gaseous CrO (name: chromium monoxide) was studied in G0W0@ωB97X-D3(BJ)//ωB97X-D3(BJ) (remark: not checked against measurements), where its IE of occupied level 1, numbered from the top with degenerate levels merged equals 8.1 eV, its IE of occupied level 2, numbered from the top with degenerate levels merged equals 8.2 eV, its IE of occupied level 3, numbered from the top with degenerate levels merged equals 10.2 eV, its IE of occupied level 4, numbered from the top with degenerate levels merged equals 11.0 eV, its IE of occupied level 5, numbered from the top with degenerate levels merged equals 11.4 eV and its IE of occupied level 6, numbered from the top with degenerate levels merged equals 11.7 eV. gaseous Nb(OEt)3 (name: triethoxoniobium) was studied in G0W0@ωB97X-D3(BJ)//ωB97X-D3(BJ) (remark: not checked against measurements), where its IE of occupied level 1, numbered from the top with degenerate levels merged equals 5.6 eV, its IE of occupied level 2, numbered from the top with degenerate levels merged equals 10.3 eV, its IE of occupied level 3, numbered from the top with degenerate levels merged equals 10.5 eV, its IE of occupied level 4, numbered from the top with degenerate levels merged equals 11.0 eV, its IE of occupied level 5, numbered from the top with degenerate levels merged equals 11.0 eV and its IE of occupied level 6, numbered from the top with degenerate levels merged equals 13.4 eV. gaseous Ru(vtms)(CO)4 (name: tetracarbonyl(vinyltrimethylsilane)ruthenium) was studied in G0W0@ωB97X-D3(BJ)//ωB97X-D3(BJ) (remark: not checked against measurements), where its IE of occupied level 1, numbered from the top with degenerate levels merged equals 8.0 eV, its IE of occupied level 2, numbered from the top with degenerate levels merged equals 8.5 eV, its IE of occupied level 3, numbered from the top with degenerate levels merged equals 9.8 eV, its IE of occupied level 4, numbered from the top with degenerate levels merged equals 10.0 eV, its IE of occupied level 5, numbered from the top with degenerate levels merged equals 10.2 eV and its IE of occupied level 6, numbered from the top with degenerate levels merged equals 10.8 eV. gaseous WF6(thf) (name: hexafluoro(tetrahydrofuran)tungsten) was studied in G0W0@ωB97X-D3(BJ)//ωB97X-D3(BJ) (remark: not checked against measurements), where its IE of occupied level 1, numbered from the top with degenerate levels merged equals 11.5 eV, its IE of occupied level 2, numbered from the top with degenerate levels merged equals 13.2 eV, its IE of occupied level 3, numbered from the top with degenerate levels merged equals 13.3 eV, its IE of occupied level 4, numbered from the top with degenerate levels merged equals 13.5 eV, its IE of occupied level 5, numbered from the top with degenerate levels merged equals 13.7 eV and its IE of occupied level 6, numbered from the top with degenerate levels merged equals 13.8 eV. Within G0W0@ωB97X-D3(BJ)//ωB97X-D3(BJ), gaseous Pt(CO)3(SMe2) (name: tricarbonyl(dimethyl sulfide)platinum) (remark: not checked against measurements) is found to have an IE of occupied level 1, numbered from the top with degenerate levels merged of 7.9 eV, an IE of occupied level 2, numbered from the top with degenerate levels merged of 8.4 eV, an IE of occupied level 3, numbered from the top with degenerate levels merged of 10.2 eV, an IE of occupied level 4, numbered from the top with degenerate levels merged of 10.3 eV, an IE of occupied level 5, numbered from the top with degenerate levels merged of 10.8 eV and an IE of occupied level 6, numbered from the top with degenerate levels merged of 12.7 eV. gaseous AsH2(OiPr) (name: isopropoxyarsine) was studied in G0W0@ωB97X-D3(BJ)//ωB97X-D3(BJ), where its IE of occupied level 1, numbered from the top with degenerate levels merged equals 10.1 eV, its IE of occupied level 2, numbered from the top with degenerate levels merged equals 10.3 eV, its IE of occupied level 3, numbered from the top with degenerate levels merged equals 11.3 eV, its IE of occupied level 4, numbered from the top with degenerate levels merged equals 12.6 eV, its IE of occupied level 5, numbered from the top with degenerate levels merged equals 13.0 eV and its IE of occupied level 6, numbered from the top with degenerate levels merged equals 13.7 eV.